{"formula": "HgZn4S5", "sg": "I-4m2", "xc": "r²SCAN+D4", "hole mass (harmonic mean over directions) [m_e]": 0.400}
{"formula": "AsCa₄ClSSe", "sg": "I4̄m2", "xc": "r2SCAN meta-GGA", "remark": "doubtful", "hole mass (harmonic mean over directions) [m_e]": 0.592}
{"formula": "ordered CsSrP₀.₅As₀.₅", "sg": "P4mm", "xc": "mTASK", "hole mass (harmonic mean over directions) [m_e]": 1.248}
{"formula": "NaLaTe₂ (sodium lanthanum telluride)", "sg": "R3m", "xc": "WC", "hole mass (harmonic mean over directions) [m_e]": 0.508}